Q: What does r²SCAN+rVV10 give for Cu2SnS3 (Cc)?
A: The theoretical density is 4.80 g/cm3, the decomposition energy ΔEd (compound minus competing phases) is 21 meV atom⁻¹, the atomisation energy per atom is 3.92 eV/atom and the total DOS at the Fermi energy is 0.01 per eV per atom.
Measurements on Cu2SnS3 (Cc) find a density of 4.708 g/cm³ (monoclinic, X-ray density).

Task: estimate the the study of doping limits (r²SCAN+rVV10, against HSE06's band edges) result for CuHg2AlTe4 (Pmn2_1).
Answer: n-type dopability limit below the conduction-band minimum (CBM) 0.42 eV and p-type pinning energy relative to the VBM 0.03 eV

Q: What does HSEsol give for 3R-CuAlO2?
A: The calculated Eg is 3.59 eV.

Task: estimate the DFT-r2SCAN result for Sn9Sb6OSe2 (P31m).
Answer: modulus of rigidity 14 GPa and elastic modulus 36 GPa

Q: What does DFT-r2SCAN give for ordered ZnGeAs0.5P1.5 (C2)?
A: The theoretical density is 4.49 g/cm3, the decomposition energy ΔEd (compound minus competing phases) is 4 meV atom⁻¹ and the atomisation energy per atom is 3.24 eV/atom.

Task: estimate the r²SCAN+rVV10 result for La2NdAlBr3 (P4/mmm).
Answer: formation energy per atom -1.48 eV/atom

Task: estimate the HSE06+D3 result for Ru5Os3PdPt (Pm).
Answer: calculated Eg 0.00 eV

Task: estimate the DFT-HSE06 result for pyrochlore Pr2Hf2O7 (remark: 4f levels left out).
Answer: calculated Eg 5.66 eV